Computed values

[rigid-ion Morse (force field)] Ti2CaBaO6 (I-42m), biaxially strained by +3.6% in the (100) plane (remark: doubtful): mean atomic volume = 13 Å3/atom
[GW (G0W0@PBE)] cubic ScN: calculated minimum vertical band gap = 1.779 eV; vs expt.: smallest direct gap = 2.1 eV (rock-salt)
[LDA] PbCsBr2Cl (P4/mmm), biaxially strained by -1% in the (110) plane: strain component in the direction normal to (110) = 1.047 %
[PET-OMAD-S (machine-learned potential)] RhCuAl4 (P4/mmm): formation energy from the elements = -0.4 eV atom⁻¹